Calculated properties

- ZnTe (zinc telluride), F incorporated on the Te sublattice (F_Te): r²SCAN+rVV10 QTAIM charge of the F atom with the defect in the +1 charge state -0.79 e, QTAIM charge of the F atom with the defect in the -1 charge state -0.82 e
- monoclinic gallium(III) oxide, F at an interstitial site (Fᵢ): r2SCAN meta-GGA (remark: the guest may have taken a host atom's site) QTAIM charge of the F atom with the defect in the +3 charge state -0.78 e, QTAIM charge of the F atom with the defect in the +2 charge state -0.78 e, QTAIM charge of the F atom with the defect in the +1 charge state -0.79 e